Computed values

Compound, Space group, System, Theory, Remark, Net moment [μB per atom]
MnZn2N3 (110) surface, Cmc2_1, slab thickness = 9.4 Å, WC, not the ground state, 0.32
La3Fe2Sb3O14, R-3m, -, BEEF-vdW, -, 0.36
Eu2Rh2Al8Si3Ge, I4mm, -, DFT (r2SCAN), -, 0.86
CaCoO2, Cmmm, -, HISS, -, 0.75